crystal & space group & case & theory & remark & result \\
\hline
monoclinic Cd4 Hg1 Se3 Te2 & Cm & - & PBEsol & doubtful: it relaxed to a cell whose proportions differ from the given one's by over 8%; without LO-TO splitting & maximum zone-center phonon frequency (no LO-TO splitting) 189 cm^-1 \\
monoclinic Li3 Mg1 Ru4 Zn4 & Cm & - & r2SCAN & - & ΔH$_{f}$ 0.0 eV per atom \\
trigonal Bi6 Se1 Te8 & P3m1 & - & r2SCAN+rVV10 & - & volume per atom 34 Å³ per atom \\
C4H2N4S4 & C2/c & - & DD-RSH-CAM & - & calculated E$_{gap}$ 6.1 eV \\
monoclinic Au4 Cd1 Hf1 & C2/m & - & PBEsol & - & D$_{calc}$ 16.55 g/cm3; mean nearest-neighbor separation 2.854 Å; cell length a 9.322 Å; unit-cell parameter b 3.546 Å; lattice constant c 7.020 Å; β angle of the conventional unit cell 111.2 deg \\
orthorhombic Lu2 Pd6 Sc3 Y1 & Immm & - & PBEsol & - & density of states within about 0.4 eV of the Fermi energy 0.661 states/eV per atom \\
orthorhombic Ca1 O2 Zn1 & Pmmn & - & HSE06 & - & D$_{calc}$ 4.850 g/cm3; mean nearest-neighbor separation 2.178 Å; cell length a 3.179 Å; unit-cell parameter b 4.671 Å; lattice constant c 6.338 Å; average nearest-neighbor distance at the 6-coordinate Zn site 2.216 Å \\
trigonal Re2 S4 Te2 W1 & P3m1 & - & rev-vdW-DF2 & - & volume per atom 21 Å³ per atom \\
güggenite (MgCu$_{2}$O$_{3}$) & - & shear strain of +4.5% between the [100] and [001] directions & AM05 & - & density of states within about 0.4 eV of the Fermi energy 0.371 states/eV per atom; strain energy 3.494 meV per atom; stress in shear 2.523 GPa \\
rhombohedral B2 O6 Pd1 Si1 & R$\bar{3}$ & - & CHGNet 0.3.0 (machine-learned potential) & - & volume per atom 9 Å³ per atom \\
orthorhombic Ag3 Cu1 O12 V4 & Immm & -1.5% (001) biaxial strain & PBEsol & - & volume per atom 10 Å³ per atom \\
monoclinic Bi1 P1 & P2$_{1}$/m & 0.5 GPa & PBEsol & - & D$_{calc}$ 8.258 g/cm3; mean nearest-neighbor separation 2.555 Å; d$_{min}$(Bi–any atom) 2.892 Å \\